Computed values

DFT-PBEsol predicts that a (11-20) film of YbHg2 (about 10 Å thick, with Ag for the outermost Hg) has an electron work function of 3.74 eV. DFT-PBEsol predicts that the (110) facet of CsCl-type TlLa (13.9 Å film) has an electron work function of 3.19 eV. DFT-PBEsol predicts that a (010)-cut slab of BiIn (about 8 Å thick (on the ordered crystal's own axes), with Al for the outermost In) has an electron work function of 4.14 eV. DFT-PBEsol predicts that the (010) facet of monoclinic Cu5Rh in C2/m (7.3 Å film) has an electron work function of 4.85 eV. hybrid DFT (HSE06) predicts that a (111)-cut slab of Mn3Sb (about 9 Å thick, with Rh for the outermost Mn) (remark: doubtful) has an electron work function of 4.63 eV. r2SCAN+rVV10 gives the (110) facet of tetragonal AlNbC in P4/nmm (11.1 Å film) an electron work function of 3.82 eV. DFT-PBEsol predicts that an antimony-on-selenium substitution (Sb_Se) in a sheet of WNb2S4Se2 (1 in 8) (remark: doubtful) has an electron work function of 5.76 eV. hybrid DFT (HSE06) gives the (100) facet of tetragonal GaCoMn in I4mm (5.9 Å film) an electron work function of 3.57 eV. DFT-PBEsol predicts that the (100) facet of tetragonal Al2Ag2La in I4/mmm (4.5 Å film) has an electron work function of 3.91 eV. DFT (r2SCAN) predicts that the (100) facet of monoclinic PtRu6 in C2/m (13.3 Å film) has an electron work function of 4.67 eV. hybrid DFT (HSE06) predicts that the (100) facet of orthorhombic Al2PdTi3 in Cmmm (9.5 Å film) has an electron work function of 3.98 eV. hybrid DFT (HSE06) predicts that the (101) surface of PtAu4 in I4/m (3.4 Å film) has an electron work function of 5.25 eV. rev-vdW-DF2 predicts that the (100) facet of tetragonal ZnPd6Si in I4/mmm (4.0 Å film) has an electron work function of 5.02 eV. hybrid DFT (HSE06) gives the (11-20) facet of trigonal VTi3C2P2 in P3m1 (7.8 Å film) an electron work function of 4.20 eV. HISS gives the (100) facet of tetragonal ZnCuMg6 in I4/mmm (8.8 Å film) an electron work function of 3.87 eV. r2SCAN+rVV10 gives the (11-20) facet of trigonal Ni2CoFe in P-3m1 (3.7 Å film) an electron work function of 4.17 eV.